Calculated properties

At the r²SCAN+rVV10 level, UH4C8O6 in P-1 shows an electron effective mass for density of states calculations of 31 m₀, a NC (300 K) of 4.2e+21 cm^-3, a spacing of the two lowest CBs of 0.02 eV, an effective mass of holes of 2.1 m₀, an in-plane mh* of 1.6 m₀ and a DOS effective mass m*_DOS (holes) of 4.1 m₀.